Simulation summary

hydroxyl-covered monoclinic HfO2(-111) with OH densities of 2.3 nm⁻² (terminal) and 2.3 nm⁻² (bridging), C atom (in a molecule with no bond to the surface; bonded to 3 C and Ru; one of 2 alike) of intact adsorbed Ru(EtCp)2, adsorbed at a surface density of 0.76 × 10¹⁴ per cm²; r²SCAN ΔSCF on r²SCAN+rVV10 geometries (remark: its lab check passed, but had no case like this); C 1s core-level binding energy (CLBE, from the surface's pre-adsorption vacuum level, aligned to one measured peak) 289.74 eV